Simulation summary

At the r²SCAN+rVV10 level, P at the CSL interface of Ir(111) with two graphene layers (one solute atom per 0.83 nm², matched at 13:16 surface cells, rotated by 13.9°, graphene strained by -0.5% and -0.5%) (remark: the same calculation in r2SCAN missed its lab check; an idealized interface, with no sites tried inside the graphene) shows a Rice-Wang strengthening energy per solute atom (positive = strengthening, negative = embrittling), solute remaining on the Ir surface of -1.30 eV and a change in ideal work of separation per area, solute remaining on the Ir surface of -0.25 J/m^2.
According to PBEsol, Ag solute at the hcp Ru Σ7 (0001) twist grain boundary (one solute atom per 1.33 nm²) (remark: only its sign in r2SCAN was checked against measurements) has a change in Griffith work of interfacial separation per solute atom (Rice-Wang, negative if embrittling), solute kept at the site where cleavage finds it of -0.99 eV.
According to RPBE, antimony at the coincidence-lattice interface of molybdenum (110) with the titanium-terminated (111) face of TiN (one solute atom per 0.98 nm², matched at 14:13 surface cells, rotated by 0.8°, TiN strained by 0.2% and -2.7%) (remark: the same calculation in r2SCAN missed its lab check; an idealized interface, with no sites tried inside the TiN) has a Rice-Wang strengthening energy per solute atom (positive = strengthening, negative = embrittling), solute remaining on the Mo surface of -1.74 eV.
According to RPBE, C1 (CaF2-type) NiSi<sub>2</sub> with Co substituted on Si sites at the Σ11 (113)[1-10] symmetric tilt grain boundary (one solute atom per 0.72 nm²) (remark: not checked against measurements; the cut leaves faces that lie above the crystal's plain ones) has a Rice-Wang change in work of separation per solute atom, solute at its most stable site on either fracture surface (negative if embrittling) of 0.40 eV.
According to r²SCAN, Ga impurity at the Sigma 11 (113) symmetric tilt boundary about [1-10] in fcc Al (one solute atom per 0.93 nm²) (remark: only its sign was checked against measurements) has a Rice-Wang change in work of separation per solute atom, solute at its most stable site on either fracture surface (negative if embrittling) of -0.32 eV and a W<sub>sep</sub>(segregated) − W<sub>sep</sub>(clean), solute at the lowest-energy site on either fracture surface of -0.06 J/m^2.
At the PBEsol level, interstitial F at the Σ3 (111)[1-10] symmetric tilt grain boundary in IrAl with the CsCl structure (one solute atom per 0.62 nm²) (remark: not checked against measurements; the fracture surfaces are metastable) shows a Rice-Wang change in work of separation per solute atom, solute at its most stable site on either fracture surface (negative if embrittling) of -2.20 eV.
According to RPBE, W solute at a Σ17 [001](410) symmetric tilt GB in fcc Cu (one solute atom per 0.79 nm²) (remark: only its sign in r2SCAN was checked against measurements) has a change in Griffith work of interfacial separation per solute atom (Rice-Wang, negative if embrittling), solute kept at the site where cleavage finds it of 1.40 eV.
According to PBEsol, Mg substituting for Al at the (211) twin boundary in θ-CuAl2 (one solute atom per 0.74 nm²) (remark: not checked against measurements) has a change in Griffith work of interfacial separation per solute atom (Rice-Wang, negative if embrittling), solute kept at the site where cleavage finds it of -0.13 eV.
At the PBEsol level, Co on the Si site at the (101) twin boundary in C54 TiSi<sub>2</sub> (one solute atom per 0.80 nm², with a the shortest axis and c the longest) (remark: not checked against measurements) shows a Rice-Wang change in work of separation per solute atom, solute at its most stable site on either fracture surface (negative if embrittling) of -0.65 eV.
At the RPBE level, titanium on the aluminum sublattice at the (113)[1-10] symmetric tilt CSL boundary (Σ = 11) in the L1_2 phase of Al<sub>3</sub>Sc (one solute atom per 1.11 nm²) (remark: not checked against measurements) shows a change in Griffith work of interfacial separation per solute atom (Rice-Wang, negative if embrittling), solute kept at the site where cleavage finds it of 1.37 eV.
At the PBEsol level, Bi at a Σ = 13 (431)[-111] symmetric tilt GB in body-centred cubic Mo (one solute atom per 1.01 nm²) (remark: only its sign in r2SCAN was checked against measurements) shows a Rice-Wang change in work of separation per solute atom, solute at its most stable site on either fracture surface (negative if embrittling) of -3.16 eV.
According to r²SCAN, Mo at the Cu(111)/TiN(111) coincidence interface with Ti-terminated TiN (one solute atom per 0.66 nm², matched at 4:3 surface cells, rotated by 30°, TiN strained by -2.4% and -2.4%) (remark: this method missed its lab check; an idealized interface, with no sites tried inside the TiN; the conductor would break within itself first) has a Rice-Wang strengthening energy per solute atom (positive = strengthening, negative = embrittling), solute remaining on the Cu surface of 1.03 eV and a change in ideal work of separation per area, solute remaining on the Cu surface of 0.25 J/m^2.
According to PBEsol, interstitial H at the coincidence interface of Si-terminated CoSi2(111) with β-Si3N4(0001) (one solute atom per 0.49 nm², matched at 4:1 surface cells, rotated by 0°, Si3N4 strained by -1.2% and -1.2%) (remark: the same calculation in r2SCAN missed its lab check; an idealized interface, with no sites tried inside the Si3N4; depends on the coverage, as the cell is narrow; the fracture surfaces are metastable; holds only for this coverage, as the guest rebuilds the face; includes a transfer of charge that parted faces wouldn't have) has a ΔW<sub>sep</sub> per solute atom (Rice-Wang), solute on the Si<sub>3</sub>N<sub>4</sub> fracture surface, negative for embrittlement of -0.55 eV.
At the PBEsol level, Al at the Cu(111)/α-Al<sub>2</sub>O<sub>3</sub>(0001) coincidence interface with O-terminated α-Al<sub>2</sub>O<sub>3</sub> (one solute atom per 0.72 nm², matched at 13:4 surface cells, rotated by 13.9°, Al2O3 strained by -4.2% and -4.2%) (remark: the same calculation in r2SCAN missed its lab check; an idealized interface, with no sites tried inside the Al2O3; a lower, rearranged form isn't counted; the fracture surfaces are metastable; the conductor would break within itself first; the bare oxygen-rich face may have a lower form) shows a Rice-Wang strengthening energy per solute atom (positive = strengthening, negative = embrittling), solute remaining on the Cu surface of 3.44 eV.
At the RPBE+D4 level, C at the CSL interface of Mo(110) with two graphene layers (one solute atom per 1.12 nm², matched at 16:22 surface cells, rotated by 6.2°, graphene strained by -0.1% and -2.6%) (remark: the same calculation in r2SCAN missed its lab check; an idealized interface, with no sites tried inside the graphene; its dispersion energy is unsure; its electronic state is unsure) shows a per-solute change in Griffith work of fracture with the solute retained on the graphene surface (Rice-Wang theory, negative if embrittling) of 6.12 eV.
According to r²SCAN, W impurity at the coincidence interface of (111)-oriented Cu and (0001)-oriented Ti (one solute atom per 0.66 nm², matched at 4:3 surface cells, rotated by 30°, Ti strained by -0.6% and -0.6%) (remark: this method missed its lab check; an idealized interface, with no sites tried inside the Ti; the conductor would break within itself first) has a Rice-Wang strengthening energy per solute atom (positive = strengthening, negative = embrittling), solute remaining on the Ti surface of 1.38 eV and a change in ideal work of separation per area, solute remaining on the Ti surface of 0.33 J/m^2.
According to PBEsol, Sn at the Ir Σ3 (112)[1-10] symmetric tilt GB (fcc) (one solute atom per 0.72 nm²) (remark: only its sign in r2SCAN was checked against measurements) has a Rice-Wang change in work of separation per solute atom, solute at its most stable site on either fracture surface (negative if embrittling) of -2.45 eV.
At the r²SCAN level, C at the Σ11 (332)[1-10] symmetric tilt grain boundary in bcc W (one solute atom per 0.94 nm²) (remark: only its sign was checked against measurements) shows a Rice-Wang change in work of separation per solute atom, solute at its most stable site on either fracture surface (negative if embrittling) of 0.69 eV and a W<sub>sep</sub>(segregated) − W<sub>sep</sub>(clean), solute at the lowest-energy site on either fracture surface of 0.12 J/m^2.
At the r²SCAN level, B impurity at the Sigma 11 (113) symmetric tilt boundary about [1-10] in fcc Au (one solute atom per 0.71 nm²) (remark: only its sign was checked against measurements) shows a Rice-Wang change in work of separation per solute atom, solute at its most stable site on either fracture surface (negative if embrittling) of -0.54 eV and a W<sub>sep</sub>(segregated) − W<sub>sep</sub>(clean), solute at the lowest-energy site on either fracture surface of -0.12 J/m^2.
According to r²SCAN, Sn substituting for Si at the coincidence interface of Si-terminated CoSi2(111) with Ru(0001) (one solute atom per 0.86 nm², matched at 7:13 surface cells, rotated by 5.2°, Ru strained by 2% and 2%) (remark: this method missed its lab check; an idealized interface, with no sites tried inside the Ru; the conductor would break within itself first) has a ΔW<sub>sep</sub> per solute atom (Rice-Wang), solute on the CoSi<sub>2</sub> fracture surface, negative for embrittlement of -1.37 eV and a change in Griffith work of interfacial separation due to the solute, per unit area, solute on the CoSi<sub>2</sub> free surface after cleavage of -0.26 J/m^2.
According to r²SCAN, interstitial O at the Σ5 (310)[001] symmetric tilt grain boundary in fluorite CoSi2 (one solute atom per 0.89 nm²) (remark: not checked against measurements; on the faces it's nearly two separate defects; the fracture surfaces are metastable; the host has moments that may be an artifact) has a Rice-Wang change in work of separation per solute atom, solute at its most stable site on either fracture surface (negative if embrittling) of -1.73 eV, a W<sub>sep</sub>(segregated) − W<sub>sep</sub>(clean), solute at the lowest-energy site on either fracture surface of -0.31 J/m^2 and a solute segregation energy to the free surface of CoSi<sub>2</sub>, interstitial bulk reference, most favourable site on either fracture surface (negative favours segregation) of -3.23 eV.
According to PBEsol, cobalt segregated at the Cu(111)∥Al-terminated wz-AlN(0001) coincidence interface (one solute atom per 0.72 nm², matched at 13:9 surface cells, rotated by 13.9°, AlN strained by -2.2% and -2.2%) (remark: the same calculation in r2SCAN missed its lab check; an idealized interface, with no sites tried inside the AlN; the host has moments that may be an artifact; the conductor would break within itself first; includes a transfer of charge that parted faces wouldn't have) has a ΔW<sub>sep</sub> per solute atom (Rice-Wang), solute on the AlN fracture surface, negative for embrittlement of 0.63 eV.
At the PBEsol level, W at the coincidence interface of Cu(111) with Ta-terminated WC-type TaN(0001) (one solute atom per 0.66 nm², matched at 4:3 surface cells, rotated by 30°, TaN strained by -0.6% and -0.6%) (remark: the same calculation in r2SCAN missed its lab check; an idealized interface, with no sites tried inside the TaN; the conductor would break within itself first) shows a Rice-Wang strengthening energy per solute atom (positive = strengthening, negative = embrittling), solute remaining on the Cu surface of 1.03 eV.
According to PBEsol, Zr on the Co site at the CSL interface between Si-terminated CoSi<sub>2</sub>(111) and Ta-terminated TaN(0001) in the WC structure (one solute atom per 0.86 nm², matched at 7:12 surface cells, rotated by 10.9°, TaN strained by -2.2% and -2.2%) (remark: the same calculation in r2SCAN missed its lab check; an idealized interface, with no sites tried inside the TaN; the conductor would break within itself first) has a ΔW<sub>sep</sub> per solute atom (Rice-Wang), solute on the TaN fracture surface, negative for embrittlement of 1.39 eV.